Simulation summary

When orthorhombic La$_{4}$Ru$_{2}$Pd in No. 43 is calculated with DFT (r2SCAN), the electrons per atom (filled shells, Pd 4d) is 9.3 and the band centre from the Fermi level (filled shells, Pd 4d) is -3.23 eV.
When Ti6IrSb in Pm-3 is calculated with DFT (r2SCAN), the shear modulus is 48.2 GPa, the Young's modulus is 130 GPa, the Poisson ratio is 0.35, the density is 7.54 g/cm³, the hydrostatic bulk modulus is 144 GPa and the universal anisotropy index is 0.33.
When hexagonal Er$_{5}$Ge$_{3}$C in No. 193 is calculated with DFT (r2SCAN), the states at the Fermi level is 0.68 per eV per atom.
When hexagonal LaRhSn in No. 189 is calculated with DFT (r2SCAN), the unscreened plasma energy of free electrons is 2.79 eV, the least unscreened plasma energy over polarisations is 2.64 eV, the lowest plasmon is 13.26 eV, the sunlight absorbed by an opaque piece is 49 %, the daylight through a 10 nm film is 21 % and the width of hyperbolic range is 0.00 eV.
We ran DFT (r2SCAN) on orthorhombic Nb$_{14}$MoRu in No. 65 and found that its interband ε2 (0.5 eV) is 110, its interband ε2 (0.75 eV) is 52, its interband ε2 (1 eV) is 32, its interband ε2 (1.25 eV) is 29, its interband ε2 (1.5 eV) is 27 and its interband ε2 (2 eV) is 26.
We ran DFT (r2SCAN) on monoclinic Ba$_{2}$Cu$_{3}$ZnF$_{14}$ in No. 15 and found that its elastic constant (C46) is -7.0 GPa.
When hexagonal Ti$_{4}$GeC$_{2}$Sb in No. 187 is calculated with DFT (r2SCAN), the shear modulus is 91.1 GPa, the Young's modulus is 229 GPa, the Poisson ratio is 0.25, the density is 6.03 g/cm³, the hydrostatic bulk modulus is 155 GPa and the universal anisotropy index is 0.16.
We ran r²SCAN+U on Cs2RbNpBr6 in P21/c and found that its energy above hull is 10 meV/atom and its density is 4.05 g/cm³.
When LiCa2PuTe4 in P2/m is calculated with r²SCAN+rVV10, the electron effective mass is 8.80 electron masses.
When monoclinic Sr$_{2}$CeSnO$_{6}$ in No. 14 is calculated with DFT (r2SCAN), the electrons per atom (filled shells, Ce 5d) is 1.5, the band centre from the valence band top (filled shells, Ce 5d) is -2.23 eV, the electrons per atom (filled shells, Ce 4f) is 0.9, the band centre from the valence band top (filled shells, Ce 4f) is -0.92 eV, the electrons per atom (filled shells, Sn 5s) is 0.7 and the band centre from the valence band top (filled shells, Sn 5s) is -5.55 eV.
We ran DFT (r2SCAN) on Ba3BiO6 in P21/c and found that its magnetisation is 0.063 T and its spin polarisation at Fermi level is -100 %.
When C6H8O6 in P21 is calculated with r²SCAN+rVV10 shifted to the HSE06 gap, the refractive index at long wavelengths is 1.61, the electronic permittivity is 2.60, the refractive index at 589 nm is 1.63, the birefringence at long wavelengths is 0.050, the birefringence at 589 nm is 0.052 and the Abbe number is 74.
When hexagonal BaRh$_{6}$Ge$_{4}$ in No. 187 is calculated with DFT (r2SCAN), the permittivity at 633 nm (ε1) is -0.58 and the permittivity at 633 nm (ε2) is 24.
When tetragonal Pt$_{9}$AuAl$_{2}$ in No. 123 is calculated with DFT (r2SCAN), the mean Bader basin volume (Pt) is 17.3 Å³, the mean Bader basin volume (Au) is 15.8 Å³ and the mean Bader basin volume (Al) is 5.0 Å³.
When monoclinic RbNaMg$_{2}$Br$_{6}$ in No. 15 is calculated with r²SCAN+rVV10, the quadrupole coupling size (Na) is 2.37 MHz, the highest NQR line (Na) is 1.19 MHz, the field gradient Vzz (Mg) is -0.78 ×10²¹ V/m², the field gradient's asymmetry (Mg) is 0.99, the quadrupole coupling size (Mg) is 3.77 MHz and the highest NQR line (Mg) is 1.00 MHz.
We ran DFT (r2SCAN) on trigonal ScZrPd$_{2}$Zn$_{2}$ in No. 164 and found that its electrons per atom (filled shells, Zn 3d) is 9.9 and its band centre from the Fermi level (filled shells, Zn 3d) is -7.26 eV.
When monoclinic Ho$_{2}$CrO$_{6}$ in No. 15 is calculated with DFT (r2SCAN) (remark: 4f levels left out), the theoretical band gap is 2.01 eV.
We ran r²SCAN+rVV10 shifted to the HSE06 gap on triclinic C$_{9}$H$_{10}$ClNO$_{5}$S in No. 2 and found that its refractive index at 589 nm (at 49° from b) is 1.55, its refractive index at 589 nm (at 37° from a) is 1.89 and its refractive index at 589 nm (at 36° from c) is 1.98.
We ran DFT (r2SCAN) on orthorhombic ZrTaNb in No. 74 and found that its states at the Fermi level per eV per atom of its element (Zr 4d) is 1.76, its states at the Fermi level per eV per atom of its element (Ta 5d) is 1.39 and its states at the Fermi level per eV per atom of its element (Nb 4d) is 1.32.
We ran DFT (r2SCAN) on orthorhombic PdCu$_{5}$Ge$_{2}$ in No. 55 and found that its states at the Fermi level is 0.33 per eV per atom.
When rhombohedral Sr$_{3}$HgPtO$_{6}$ in No. 167 is calculated with r²SCAN + SOC, the valence spin splitting is 0.00 meV, the valence spin splitting coefficient α is 0.00 eV Å, the conduction spin splitting is 0.00 meV and the conduction spin splitting coefficient α is 0.00 eV Å.
When rhombohedral Ba$_{6}$Ga$_{5}$N in No. 167 is calculated with DFT (r2SCAN), the states at the Fermi level per eV per atom of its element (Ba 5d) is 0.64, the states at the Fermi level per eV per atom of its element (Ga 4s) is 0.014, the states at the Fermi level per eV per atom of its element (Ga 4p) is 0.42 and the states at the Fermi level per eV per atom of its element (N 2p) is 0.092.
When monoclinic Ca$_{2}$Pd$_{2}$P in No. 15 is calculated with DFT (r2SCAN), the mean Bader charge (Ca) is 1.37 e, the mean Bader charge (Pd) is -0.87 e and the mean Bader charge (P) is -1.00 e.
We ran r²SCAN+U on Ni17O4(AsO6)2(AsO4)4 in P2/m and found that its magnetic moment is 0.00 μB per atom.